Computed values

| compound | system | functional | remark | result |
|---|---|---|---|---|
| bare Ru(0001) | reaction Ru(tmm)(CO)3 → C7H5O3Ru* + H* (by C-H scission; Ru(tmm)(CO)3 = tricarbonyl(trimethylenemethane)ruthenium) at a full inhibitor layer of benzaldehyde (bound by benzaldehyde → C7H5O* + ½ H2; 2.5 per nm²), 1.57 nm² cell | r2SCAN+rVV10 | not checked against measurements; the inhibitors move aside, over an unknown barrier | saddle-point energy relative to the isolated reactants 1.35 eV; reaction barrier from the adsorbed state 2.11 eV; ΔE_TS, inhibited minus uninhibited surface, each at its best site 4.99 eV; energy of the adsorbed products relative to the separated reactants 0.66 eV |
| amorphous Si3N4 surface with 4.3 NH2 nm⁻² and 4.3 NH nm⁻² | reaction N-H* + Hf(NMe2)4 → N-Hf(NMe2)3* + HNMe2 (Hf(NMe2)4 = tetrakis(dimethylamido)hafnium) at a full inhibitor layer of trichloro(propyl)silane (bound by Si(nPr)Cl3 + H* → SiC3H7Cl2* + HCl; 2.6 per nm²), less one molecule per cell,, 1.16 nm² of surface per supercell | optB88-vdW//r2SCAN+rVV10 | not checked against measurements; its edge-sharing tetrahedra may be unusually reactive; one patch of a glass that a learned potential made; the slab has a lower form | saddle-point energy relative to the isolated reactants 0.32 eV; reaction barrier from the adsorbed state 1.18 eV; ΔE_TS, inhibited minus uninhibited surface, each at its best site 1.26 eV; energy of the adsorbed products relative to the separated reactants 0.05 eV; ΔE, separated reactants → separated products 0.04 eV |
| a-HfO2 with an OH site density of 6.7 sites/nm² | reaction O-H* + HfCp(NMe2)3 → O-Hf(C5H5)(NMe2)2* + HNMe2 (HfCp(NMe2)3 = (cyclopentadienyl)tris(dimethylamido)hafnium) at a full inhibitor layer of ethanol (bound by EtOH + OH* → C2H5O* + H2O; 5.9 per nm²), 1.19 nm² of surface per supercell | optB88-vdW//r2SCAN+rVV10 | not checked against measurements; a surface atom is drawn up, over an unknown barrier; an unconfirmed saddle; one patch of a glass that a learned potential made | saddle-point energy relative to the isolated reactants 1.41 eV; reaction barrier from the adsorbed state 2.47 eV; ΔE_TS, inhibited minus uninhibited surface, each at its best site 3.14 eV |
| a-Al2O3 with an OH site density of 7.2 sites/nm² | reaction O-[C3H9Si]* + MoCp2H2 → O-MoH(C5H5)2* + [C3H9Si]H (MoCp2H2 = bis(cyclopentadienyl)dihydridomolybdenum) at a full inhibitor layer of (dimethylamino)trimethylsilane (bound by SiMe3(NMe2) + H* → SiC3H9* + C2H7N; 2.7 per nm²), less one molecule per cell,, 1.11 nm² of surface per supercell | optB88-vdW//r2SCAN+rVV10 | not checked against measurements; from a constrained structure, not a true saddle; one patch of a glass that a learned potential made; the slab has a lower form | saddle-point energy relative to the isolated reactants 2.08 eV; reaction barrier from the adsorbed state 3.17 eV |
| methylated amorphous SiO2 (a model of SiOCH), with 2.8 Si-CH3 and 1.4 OH per nm² | reaction [C2H3O2]* + Ru(EtCp)(NC4H4) → EtCp* + [C2H3O2]Ru(NC4H4) (Ru(EtCp)(NC4H4) = (ethylcyclopentadienyl)(pyrrolyl)ruthenium) at a full inhibitor layer of acetic acid (bound by AcOH + OH* → C2H3O2* + H2O; 0.7 per nm²), 1.45 nm² cell | r2SCAN+rVV10 | not checked against measurements; a higher saddle may lie on the way; from a constrained structure, not a true saddle; one patch of a glass that a learned potential made; the constraint may raise the top; the slab may have a lower form | saddle-point energy relative to the isolated reactants 3.14 eV; reaction barrier from the adsorbed state 3.80 eV |
| clean (110) surface of tungsten | reaction RuCp2 → Ru(C5H5)* + C5H5* (RuCp2 = bis(cyclopentadienyl)ruthenium), 1.13 nm² of surface per supercell | RPBE//r2SCAN+rVV10 | r2SCAN+rVV10 missed its lab check on barriers; a higher saddle may lie on the way; crowded by its periodic images | saddle-point energy relative to the isolated reactants -1.08 eV; largest barrier from a minimum on the path itself 0.38 eV |
| clean (110) surface of molybdenum | reaction [C2H5O]* + Mo(CO)6 → [C2H5O]Mo(CO)5* + CO at a full inhibitor layer of ethanol (bound by EtOH → C2H5O* + ½ H2; 5.9 per nm²), less one molecule per cell,, 1.54 nm² of surface per supercell | rev-vdW-DF2//r2SCAN+rVV10 | not checked against measurements; a structure isn't fully relaxed; from a constrained structure, not a true saddle; other bonds change too; the reference layer relaxed to a lower form; the true top may be higher | saddle-point energy relative to the isolated reactants 1.13 eV; reaction barrier from the adsorbed state 4.09 eV |
| TiN(100) (clean surface) | reaction Mo(cht)(CO)3 → C10H7MoO3* + H* (by C-H scission, on the surface's metal atoms; Mo(cht)(CO)3 = tricarbonyl(cycloheptatriene)molybdenum) at a full inhibitor layer of acetic acid (bound by AcOH → C2H3O2* + ½ H2; 5.6 per nm²), 1.78 nm² of surface per supercell | optB88-vdW//r2SCAN+rVV10 | not checked against measurements; from a constrained structure, not a true saddle | saddle-point energy relative to the isolated reactants 3.31 eV; reaction barrier from the adsorbed state 4.05 eV; ΔE_TS, inhibited minus uninhibited surface, each at its best site 3.76 eV |
| amorphous Ta2O5 with 4.7 OH per nm² | reaction O-[C5H13O2Si]* + Ru(EtCp)2 → O-Ru(EtCp)* + [C5H13O2Si]EtCp (Ru(EtCp)2 = bis(ethylcyclopentadienyl)ruthenium) at a full inhibitor layer of trimethoxy(propyl)silane (bound by Si(nPr)(OMe)3 + H* → SiC5H13O2* + CH4O; 1.6 per nm²), less one molecule per cell,, 1.27 nm² cell | ωB97M-V//r2SCAN+rVV10 | not checked against measurements; from a constrained structure, not a true saddle; one patch of a glass that a learned potential made; the slab has a lower form | saddle-point energy relative to the isolated reactants 4.53 eV; reaction barrier from the adsorbed state 5.74 eV |